Computed values

| compound | system | method | remark | initial-state O 1s core-level shift (CLS) from the mean O binding energy in the defect-free film [eV] | initial-state chemical shift of the O 1s XPS binding energy from the same atom's defect-free value [eV] |
|---|---|---|---|---|---|
| amorphous InGaZnO4 (cooled at 270 K/ps) | O atom (bonded to 2 In and 1 Zn; 2.85 Å from the defect) at interstitial H (charge -1; as a hydroxyl; nearest metals Zn at 2.6 Å, Zn at 2.7 Å, Zn at 2.8 Å, In at 2.9 Å and In at 3.3 Å) | r2SCAN | not checked against measurements; a learned potential made the glass; metals trap two of the electrons, and in HSE06 such forms are almost never as stable as charge +1; includes a lasting rearrangement of the glass; without the cell's charged background, about 0.2 eV higher per unit of positive charge; with the core hole its sign may differ | -0.36 | 0.12 |